Compound & Symmetry & System & Functional & Remark & Result \\
\hline
tetragonal CoSiY & P4/nmm & Sc$_{\mathrm{Y}}$, 1 in 8 & DFT-r2SCAN & doubtful: the cells may be in different spin or electronic states, so their differences needn't come from the stated change & substitution energy -0.10 eV \\
Sc2Pt5Ge & Pbam & Lu substituting for Sc, 1 in 8 & r2SCAN+D3(BJ) & - & substitution energy 0.11 eV \\
cubic Ca$_6$IrSr$_2$ & Fm$\bar{3}$m & Pd$_{\mathrm{Ir}}$, 1 in 4 & DFT-HSE06 & - & substitution energy -0.55 eV \\
TiCu5 & F-43m & - & SevenNet-l3i5 (machine-learned potential) & - & longitudinal speed of sound in a polycrystal 5.424 km/s; transverse speed of sound in a polycrystal 2.569 km/s; elastic Debye temperature 367.2 K \\
triclinic BaI$_4$ & P$\bar{1}$ & (100)-oriented surface, 11.5 Å film & MS1 & - & ionization energy 6.16 eV \\
tetragonal Cu$_4$Ni$_4$Pt & I4/mmm & - & EAM (force field) & - & bulk modulus 169 GPa \\
CaSnO3 & R-3 & Bi substituting for Sn, 1 in 8 & LAK & - & net spin moment of the cell 1 μB; largest spin moment on one atom 0.162 μB \\
tetragonal B$_2$CCoRhY & I$\bar{4}$m2 & - & DFT-PBEsol & - & energy of mixing from YRh2B2C and YCo2B2C in the I4/mmm structure 3.514 meV/atom \\